Calculated properties

Q: What does HSE give for interstitial C in 4H-SiC in P63mc (4H polytype, charge 0, spin 1, about Cs symmetry, nucleus: Si with 4 C at 1.78 to 1.89 Å, 2.64 Å from the atom with the most spin) (remark: the isotropic part lacks core polarization)?
A: The ²⁹Si HFC Axx (principal value of smallest magnitude) is -47.1 MHz, the middle principal silicon-29 HFC value by magnitude is -47.4 MHz and the ²⁹Si HF tensor principal value Aii (largest in magnitude) is -61.5 MHz.

Task: estimate the HSE result for Fe_Si in Si (charge 0, spin 2, about Cs symmetry, nucleus: Si with 4 Si at 2.33 to 2.36 Å, 3.9 Å from the atom with the most spin, mean of 2 alike) (remark: the isotropic part lacks core polarization).
Answer: ²⁹Si HFC Axx (principal value of smallest magnitude) -3.01 MHz, middle principal silicon-29 HFC value by magnitude -3.28 MHz and ²⁹Si HF tensor principal value Aii (largest in magnitude) -6.02 MHz